Computed values

Sc6RhTe2 (space group P-62m) by r2SCAN => mean imaginary relative permittivity ε″ due to interband transitions in the 800–2500 nm range 32.9, average C_abs/V of a small sphere in water (λ = 700–1350 nm) 6.1 μm² per μm³, average C_abs/V of a small sphere in water (λ = 400–700 nm) 18.8 μm² per μm³
Hf₂NbGe₂ (hafnium niobium germanide) (space group P4/mbm, No. 127) by r2SCAN => mean imaginary relative permittivity ε″ due to interband transitions in the 800–2500 nm range 29.4, average C_abs/V of a small sphere in water (λ = 700–1350 nm) 5.7 μm² per μm³, average C_abs/V of a small sphere in water (λ = 400–700 nm) 12.9 μm² per μm³
PtGaGe (space group F-43m) by r2SCAN => mean imaginary relative permittivity ε″ due to interband transitions in the 800–2500 nm range 18.6, average C_abs/V of a small sphere in water (λ = 700–1350 nm) 5.6 μm² per μm³, average C_abs/V of a small sphere in water (λ = 400–700 nm) 17.7 μm² per μm³
FeCo₇ intermetallic (space group Im3̄m, No. 229) by r2SCAN => mean imaginary relative permittivity ε″ due to interband transitions in the 800–2500 nm range 17.8, average C_abs/V of a small sphere in water (λ = 700–1350 nm) 4.2 μm² per μm³, average C_abs/V of a small sphere in water (λ = 400–700 nm) 15.8 μm² per μm³
Y₄CBi₂ (space group I4/mmm, No. 139) by r²SCAN+rVV10 => mean imaginary relative permittivity ε″ due to interband transitions in the 800–2500 nm range 19.3, average C_abs/V of a small sphere in water (λ = 700–1350 nm) 11.9 μm² per μm³, average C_abs/V of a small sphere in water (λ = 400–700 nm) 11.9 μm² per μm³
MnPdGe (space group P-62m) by r2SCAN => mean imaginary relative permittivity ε″ due to interband transitions in the 800–2500 nm range 27.2, average C_abs/V of a small sphere in water (λ = 700–1350 nm) 5.558 μm² per μm³, average C_abs/V of a small sphere in water (λ = 400–700 nm) 16.5 μm² per μm³
Y₂Fe₂Ni₁₅ intermetallic (space group R3̄m, No. 166) by r2SCAN => mean imaginary relative permittivity ε″ due to interband transitions in the 800–2500 nm range 50.1, average C_abs/V of a small sphere in water (λ = 700–1350 nm) 4.4 μm² per μm³, average C_abs/V of a small sphere in water (λ = 400–700 nm) 13.6 μm² per μm³
Ti₆N (titanium nitride) (space group P3̄1m, No. 162) by r2SCAN => mean imaginary relative permittivity ε″ due to interband transitions in the 800–2500 nm range 38.9, average C_abs/V of a small sphere in water (λ = 700–1350 nm) 4.1 μm² per μm³, average C_abs/V of a small sphere in water (λ = 400–700 nm) 13.9 μm² per μm³